Simulation summary

MgZnSe2 (space group Cm), valence-band holes by HSE06 + spin-orbit coupling → S at carrier concentration 1e+18 cm⁻³ and T = 300 K 541 μV/K, S at carrier concentration 1e+19 cm⁻³ and T = 300 K 345 μV/K, S at carrier concentration 1e+20 cm⁻³ and T = 300 K 165 μV/K, S at carrier concentration 1e+21 cm⁻³ and T = 300 K 53 μV/K
HgIn4As4Se (space group R3m), mobile electrons by r²SCAN + spin-orbit coupling (remark: The undoped crystal's own electrons and holes change the coefficient by 10 μV/K or more up to 10¹⁸ per cm³ at 600 K and up to 10¹⁹ at 900 K, and the second set's often at heavier doping and lower temperature too. Those values hang on the gap, and on giving electrons and holes the same relaxation time. r2SCAN usually makes a gap too narrow. HSE06 gives these bands a gap of 0.21 eV) → S at carrier concentration 1e+18 cm⁻³ and T = 300 K -80 μV/K, S at carrier concentration 1e+19 cm⁻³ and T = 300 K -35 μV/K
NaBrO3 (space group P2_13), mobile electrons by r²SCAN + spin-orbit coupling → S at carrier concentration 1e+18 cm⁻³ and T = 300 K -761 μV/K, S at carrier concentration 1e+19 cm⁻³ and T = 300 K -562 μV/K, S at carrier concentration 1e+20 cm⁻³ and T = 300 K -364 μV/K, S at carrier concentration 1e+21 cm⁻³ and T = 300 K -168 μV/K
KNiIO6 (space group P312), mobile electrons by HSE06 + spin-orbit coupling → S at carrier concentration 1e+18 cm⁻³ and T = 300 K -743 μV/K, S at carrier concentration 1e+19 cm⁻³ and T = 300 K -545 μV/K, S at carrier concentration 1e+20 cm⁻³ and T = 300 K -348 μV/K, S at carrier concentration 1e+21 cm⁻³ and T = 300 K -160 μV/K
Ga2Te5 (space group Cc), valence-band holes by r²SCAN + spin-orbit coupling (remark: The undoped crystal's own electrons and holes change the coefficient by 10 μV/K or more up to 10¹⁹ per cm³ at 900 K, and the second set's often at heavier doping and lower temperature too. Those values hang on the gap, and on giving electrons and holes the same relaxation time. r2SCAN usually makes a gap too narrow. HSE06 gives these bands a gap of 1.11 eV) → S at carrier concentration 1e+18 cm⁻³ and T = 300 K 546 μV/K, S at carrier concentration 1e+19 cm⁻³ and T = 300 K 361 μV/K, S at carrier concentration 1e+20 cm⁻³ and T = 300 K 212 μV/K, S at carrier concentration 1e+21 cm⁻³ and T = 300 K 57 μV/K
delafossite AgInO2, valence-band holes by r²SCAN + spin-orbit coupling (remark: The undoped crystal's own electrons and holes change the coefficient by 10 μV/K or more up to 10¹⁸ per cm³ at 600 K and up to 10¹⁹ at 900 K, and the second set's often at heavier doping and lower temperature too. Those values, of which some even have their sign reversed, hang on the gap, and on giving electrons and holes the same relaxation time. r2SCAN usually makes a gap too narrow. HSE06 gives these bands a gap of 1.61 eV) → S at carrier concentration 1e+18 cm⁻³ and T = 300 K 738 μV/K, S at carrier concentration 1e+19 cm⁻³ and T = 300 K 540 μV/K, S at carrier concentration 1e+20 cm⁻³ and T = 300 K 342 μV/K, S at carrier concentration 1e+21 cm⁻³ and T = 300 K 149 μV/K
SrGaAs (space group Pnma), valence-band holes by r²SCAN + spin-orbit coupling (remark: The undoped crystal's own electrons and holes change the coefficient by 10 μV/K or more up to 10²⁰ per cm³ at 300 K, up to 10²⁰ at 600 K and up to 10²⁰ at 900 K, and the second set's often at heavier doping and lower temperature too. Those values hang on the overlap, and on giving electrons and holes the same relaxation time. r2SCAN can close a real gap. HSE06 gives these bands no gap) → S at carrier concentration 1e+18 cm⁻³ and T = 300 K 37 μV/K, S at carrier concentration 1e+19 cm⁻³ and T = 300 K 40 μV/K, S at carrier concentration 1e+20 cm⁻³ and T = 300 K 50 μV/K, S at carrier concentration 1e+21 cm⁻³ and T = 300 K 13 μV/K
AgAs2 (space group P2_1/c), mobile electrons by r²SCAN + spin-orbit coupling (remark: The undoped crystal's own electrons and holes change the coefficient by 10 μV/K or more up to 10¹⁸ per cm³ at 600 K and up to 10¹⁹ at 900 K, and the second set's often at heavier doping and lower temperature too. Those values hang on the gap, and on giving electrons and holes the same relaxation time. r2SCAN usually makes a gap too narrow. HSE06 gives these bands a gap of 0.95 eV) → S at carrier concentration 1e+18 cm⁻³ and T = 300 K -452 μV/K, S at carrier concentration 1e+19 cm⁻³ and T = 300 K -263 μV/K, S at carrier concentration 1e+20 cm⁻³ and T = 300 K -130 μV/K, S at carrier concentration 1e+21 cm⁻³ and T = 300 K -45 μV/K
Ag2ZnO4 (space group I4_1/a), valence-band holes by HSE06 + spin-orbit coupling → S at carrier concentration 1e+18 cm⁻³ and T = 300 K 734 μV/K, S at carrier concentration 1e+19 cm⁻³ and T = 300 K 536 μV/K, S at carrier concentration 1e+20 cm⁻³ and T = 300 K 339 μV/K, S at carrier concentration 1e+21 cm⁻³ and T = 300 K 148 μV/K
Ba2Mg3H10 (space group C2/m), electrons by HSE06 + spin-orbit coupling → S at carrier concentration 1e+18 cm⁻³ and T = 300 K -449 μV/K, S at carrier concentration 1e+19 cm⁻³ and T = 300 K -260 μV/K, S at carrier concentration 1e+20 cm⁻³ and T = 300 K -114 μV/K, S at carrier concentration 1e+21 cm⁻³ and T = 300 K -25 μV/K
CoSbP (space group P21/c), electrons by r²SCAN + spin-orbit coupling (remark: The undoped crystal's own electrons and holes change the coefficient by 10 μV/K or more up to 10¹⁸ per cm³ at 300 K, up to 10²⁰ at 600 K and up to 10²⁰ at 900 K, and the second set's often at heavier doping and lower temperature too. Those values, of which some even have their sign reversed, hang on the gap, and on giving electrons and holes the same relaxation time. r2SCAN usually makes a gap too narrow. HSE06 gives these bands a gap of 0.28 eV) → S at carrier concentration 1e+18 cm⁻³ and T = 300 K -159 μV/K, S at carrier concentration 1e+19 cm⁻³ and T = 300 K -343 μV/K, S at carrier concentration 1e+20 cm⁻³ and T = 300 K -178 μV/K, S at carrier concentration 1e+21 cm⁻³ and T = 300 K -96 μV/K
SrB2O4 (space group P2_1/c), mobile electrons by HSE06 + spin-orbit coupling → S at carrier concentration 1e+18 cm⁻³ and T = 300 K -457 μV/K, S at carrier concentration 1e+19 cm⁻³ and T = 300 K -266 μV/K, S at carrier concentration 1e+20 cm⁻³ and T = 300 K -128 μV/K, S at carrier concentration 1e+21 cm⁻³ and T = 300 K -55 μV/K